scandium trialuminide (Pm-3m), I bound to the Al vacancy, I coordinated by 4 Sc and 8 Al
functional: PBEsol on rescaled r2SCAN geometries
remark: not checked against measurements; the small cell strains the interstitial, raising its energy
vacancy trapping energy of interstitial iodine neglecting zero-point energy (positive when trapping is favorable): 4.26 eV
zero-point-corrected vacancy binding energy E_bind of interstitial I (ZPE from r2SCAN, positive when binding is favorable): 4.26 eV